Cu(NO3)2 in Pmn21
functional: r²SCAN+U+rVV10
bulk elastic modulus: 19 GPa

BeCdSiTe4 in I-4
functional: r²SCAN+rVV10
bulk elastic modulus: 35 GPa

GaIr2 in Pbam
functional: r2SCAN
bulk elastic modulus: 284 GPa

BBaN7O2Si5 in P1
functional: r2SCAN
bulk elastic modulus: 183 GPa